Computed values

When TaAlO4 (space group C2/m, No. 12) is calculated with DSH, the computed minimum direct band gap is 7.725 eV.